Simulation summary

| compound | space group | case | functional | result |
|---|---|---|---|---|
| CaNbRh2 | P4/mmm | - | DFT-r2SCAN | imaginary part of the interband dielectric function at 3 eV 16; imaginary part of the interband dielectric function at 5 eV 9.6 |
| orthorhombic Ba1 Rh1 Sn2 | Cmcm, no. 63 | - | DFT-r2SCAN | Bader volume averaged over Ba sites 28.2 Å³; Bader volume averaged over Rh sites 23.3 Å³; Bader volume averaged over Sn sites 28.0 Å³ |
| tetragonal Ga2 La3 Mg1 | P4/mmm, no. 123 | - | DFT-r2SCAN | imaginary part of the interband dielectric function at 0.5 eV 41; imaginary part of the interband dielectric function at 0.75 eV 37; imaginary part of the interband dielectric function at 1 eV 49; imaginary part of the interband dielectric function at 1.25 eV 53; imaginary part of the interband dielectric function at 1.5 eV 31; imaginary part of the interband dielectric function at 2 eV 21 |
| hexagonal Au2 Ga2 Gd1 Zr1 | P-6m2, no. 187 | - | DFT-r2SCAN | mean imaginary dielectric constant ε₂ due to interband transitions at wavelengths of 800 to 2500 nm 17 |
| KCoRhF6 | P312 | - | r2SCAN+U | effective mass of electrons 14.00 m₀ |
| monoclinic C5H2Cl3N | P21/c, no. 14 | - | r2SCAN+rVV10 | m*_DOS (electrons) 3.8 m₀; conduction-band effective DOS at 300 K 1.8e+20 cm⁻³; energy separation to the next conduction band 0.00 eV; valence-band hole effective mass 4.8 m₀; density of states effective mass of holes 7.2 m₀; 300 K effective density of valence-band states N_V 4.9e+20 cm⁻³ |
| monoclinic Na3 Rb1 S2 | C2/m, no. 12 | - | r2SCAN+rVV10 | V/N 24.3 A^3/atom |
| monoclinic Cu1 In2 Te4 | C2/m, no. 12 | - | r2SCAN+rVV10 | minimum copper–tellurium bond distance d_min 2.68 Å; minimum indium–tellurium bond distance d_min 2.78 Å |
| Sr2Mg5In5 | Pmmm | - | DFT-r2SCAN | minimum magnesium–indium bond distance d_min 2.97 Å; nearest-neighbour In–In distance 3.10 Å; minimum strontium–indium bond distance d_min 3.50 Å |
| HfPdSn | P63mc | 119Sn Mössbauer spectrum | DFT-r2SCAN | δ(Sn) relative to CaSnO3 or SnO2 1.47 mm/s; quadrupole splitting (QS) at the Sn site -0.54 mm/s; electric field gradient V_zz at Sn 6.46 ×10²¹ V/m²; η_Q(Sn) 0.00 |
| monoclinic Bi1 Dy1 S4 Tl2 | P2/m, no. 10 | - | r2SCAN+rVV10 | enthalpy of formation -1.12 eV atom⁻¹ |
| Ca2BN2Br | R-3m | - | DFT-r2SCAN | effective mass of electrons 0.43 m₀ |
| trigonal Ba2 Mg12 Sn7 | P-3, no. 147 | - | DFT-HSE06 | calculated minimum direct band gap 0.57 eV; calculated E_g (with SOC) 0.00 eV |
| orthorhombic Al1 Mg5 Sc2 | Amm2, no. 38 | - | DFT-r2SCAN | σ_abs/V for a small spherical nanoparticle in water at λ = 400–700 nm 19 μm²/μm³; σ_abs/V for a small spherical nanoparticle in water at λ = 700–1350 nm 4.7 μm²/μm³ |
| cubic Ag1 F12 Rb4 Zn3 | Im-3m, no. 229 | - | DFT-r2SCAN | reflectivity at 450 nm 3 %; reflectivity at 550 nm 3 %; reflectivity at 633 nm 3 %; reflectivity at 650 nm 4 % |
| hexagonal Al3 La1 Sc5 | P63/mcm, no. 193 | - | DFT-r2SCAN | imaginary part of the interband dielectric function at 3 eV 14; imaginary part of the interband dielectric function at 5 eV 6.2 |
| triclinic Sb2 Se5 Sn1 | P1, no. 1 | - | r2SCAN+rVV10 | effective mass of electrons 0.84 m₀ |
| triclinic Fe1 H1 Li1 O7 P2 | P-1, no. 2 | Mössbauer hyperfine parameters of 57Fe | DFT-r2SCAN | isomer shift (IS) at the Fe site relative to α-Fe 1.17 mm/s; quadrupole splitting (QS) at the Fe site 2.44 mm/s; electric field gradient V_zz at Fe 14.4 ×10²¹ V/m²; η_Q(Fe) 0.33; local spin moment inside the Fe sphere 3.39 μ_B |
| hexagonal In3 Ni2 Pt1 Y3 | P-62m, no. 189 | - | DFT-r2SCAN | calculated E_g (with SOC) 0.00 eV |
| tetragonal Cs4 F10 W1 | I4, no. 79 | - | DFT-r2SCAN | V/N 23.2 A^3/atom |
| monoclinic Ac2 Mg1 Mn1 S6 | P21/c, no. 14 | - | DFT-r2SCAN | S 3p-band center vs. VBM (occupied states) -2.20 eV |
| tetragonal C2 La1 Mn1 Ni1 | I-4m2, no. 119 | - | DFT-r2SCAN | unscreened Drude plasma frequency ħω_p 3.58 eV; energy of the lowest plasmon mode 12.06 eV; absorptance averaged over the solar spectrum in the opaque limit 47 %; light transmittance τ_v of a 10 nm layer 24 %; hyperbolic spectral bandwidth Δ(ħω) 0.00 eV; mean imaginary dielectric constant ε₂ due to interband transitions at wavelengths of 800 to 2500 nm 27 |
| monoclinic Au2 Y2 Zn3 | C2/m, no. 12 | - | DFT-r2SCAN | second-order elastic constant C44 50.9 GPa; second-order elastic constant C55 23.7 GPa; second-order elastic constant C66 41.0 GPa; second-order elastic constant C15 4.9 GPa; second-order elastic constant C25 -8.3 GPa; second-order elastic constant C35 -5.9 GPa |
| monoclinic Ag8 In1 Zn2 | C2/m, no. 12 | - | DFT-r2SCAN | electric field gradient V_zz at Zn -1.08 ×10²¹ V/m²; η_Q(Zn) 0.65; magnitude of e²qQ/h at the Zn site 3.19 MHz; position of the highest-frequency peak in the zinc NQR spectrum 0.895 MHz; electric field gradient V_zz at In -3.36 ×10²¹ V/m²; η_Q(In) 0.51 |